Calculations on Ge1 Pt1 Si1 Y1 [Cmcm] with r2SCAN yield a mean Bader basin volume (Y) of 15.8 Å³, a mean Bader basin volume (Pt) of 25.4 Å³, a mean Bader basin volume (Ge) of 22.9 Å³ and a mean Bader basin volume (Si) of 11.1 Å³.
With r2SCAN, we obtain for CoPd2Sn6 [P21/c] a mean Bader basin volume (Co) of 14.2 Å³, a mean Bader basin volume (Pd) of 20.4 Å³ and a mean Bader basin volume (Sn) of 22.7 Å³.
With r2SCAN+U, we obtain for Ge2 O7 V2 [C2/c] a mean Bader basin volume (Ge) of 7.7 Å³, a mean Bader basin volume (V) of 9.0 Å³ and a mean Bader basin volume (O) of 15.2 Å³.
With r2SCAN+rVV10, we obtain for Br4 I1 Rb1 Ti1 [C2/m] a mean Bader basin volume (Rb) of 29.9 Å³, a mean Bader basin volume (Ti) of 10.1 Å³, a mean Bader basin volume (I) of 51.1 Å³ and a mean Bader basin volume (Br) of 39.3 Å³.
With r2SCAN+rVV10, we obtain for La4AuSeS2 [P2/m] a mean Bader basin volume (La) of 23.0 Å³, a mean Bader basin volume (Au) of 35.9 Å³, a mean Bader basin volume (Se) of 32.4 Å³ and a mean Bader basin volume (S) of 28.4 Å³.
With r2SCAN, we obtain for In3 Sn2 [R-3m] a mean Bader basin volume (In) of 26.5 Å³ and a mean Bader basin volume (Sn) of 27.2 Å³.
With r2SCAN, we obtain for Sc1 Sn2 Zn1 [P4/mmm] a mean Bader basin volume (Sc) of 12.5 Å³, a mean Bader basin volume (Zn) of 18.5 Å³ and a mean Bader basin volume (Sn) of 26.9 Å³.
With r2SCAN+rVV10, we obtain for C8H24Cu5N34 [P-1] a mean Bader basin volume (Cu) of 10.3 Å³, a mean Bader basin volume (C) of 8.3 Å³, a mean Bader basin volume (N) of 13.1 Å³ and a mean Bader basin volume (H) of 5.9 Å³.
Calculations on C12H30N2O14 [P-1] with r2SCAN+rVV10 yield a mean Bader basin volume (C) of 7.3 Å³, a mean Bader basin volume (H) of 5.3 Å³, a mean Bader basin volume (O) of 14.9 Å³ and a mean Bader basin volume (N) of 5.7 Å³.
Calculations on Sc5 Si6 Y5 [Amm2] with r2SCAN yield a mean Bader basin volume (Y) of 17.8 Å³, a mean Bader basin volume (Sc) of 12.7 Å³ and a mean Bader basin volume (Si) of 31.9 Å³.
With r2SCAN, we obtain for MnIr5 [Amm2] a mean Bader basin volume (Mn) of 9.4 Å³ and a mean Bader basin volume (Ir) of 15.0 Å³.
With r2SCAN, we obtain for Sr2Pd3Zn4Ga [P-4m2] a mean Bader basin volume (Sr) of 18.8 Å³, a mean Bader basin volume (Pd) of 24.4 Å³, a mean Bader basin volume (Zn) of 16.9 Å³ and a mean Bader basin volume (Ga) of 20.4 Å³.
Calculations on C10H12Cl4MnN2 [P-1] with r2SCAN+rVV10 yield a mean Bader basin volume (N) of 13.3 Å³, a mean Bader basin volume (H) of 5.4 Å³, a mean Bader basin volume (Mn) of 13.7 Å³, a mean Bader basin volume (C) of 10.9 Å³ and a mean Bader basin volume (Cl) of 34.4 Å³.
Calculations on Cu1 In1 Ni1 Y1 [F-43m] with r2SCAN yield a mean Bader basin volume (Y) of 14.4 Å³, a mean Bader basin volume (Ni) of 17.7 Å³, a mean Bader basin volume (Cu) of 16.9 Å³ and a mean Bader basin volume (In) of 20.7 Å³.
With r2SCAN+rVV10, we obtain for Ac2SnI2 [R-3m] a mean Bader basin volume (Ac) of 29.3 Å³, a mean Bader basin volume (Sn) of 50.0 Å³ and a mean Bader basin volume (I) of 54.8 Å³.
Calculations on Ba5 O1 Se4 [I4] with r2SCAN+rVV10 yield a mean Bader basin volume (Ba) of 28.4 Å³, a mean Bader basin volume (O) of 23.0 Å³ and a mean Bader basin volume (Se) of 41.9 Å³.